| Crystal | System | Theory | Remark | per-cell gain in infrared absorption intensity, given as that of one equally tall line [km/mol] |
|---|---|---|---|---|
| otherwise hydrogen-covered silicon (110) face | gain peak (mostly the Si-H stretch of SiH bonded to Si) in the infrared difference spectrum (after less before, reacting groups only, field normal to the surface, 20 cm-1 line width) of the step Si2H5* → SiH* + SiH4(g) (at two bonded surface atoms (Si-Si2H5 and Si-H)), 1.3 nm² per periodic cell | r2SCAN+rVV10 | not checked against measurements; this method's intensities are noisy on Si and Ge, and weak ones by twofold or more; the product may have lower forms | 3.2 |
| α-cristobalite SiO2(101) with 4.9 single silanols per nm² | gain peak (mostly the symmetric C-H stretch of CH2 bonded to two C) in the infrared difference spectrum (after less before, reacting groups only, field normal to the surface, 20 cm-1 line width) of the step O-H* + Si(nPr)Cl3 → O-Si(nPr)Cl2* + HCl, 1.6 nm² cell | r2SCAN+rVV10 | not checked against measurements; the product may have lower forms | 9.2 |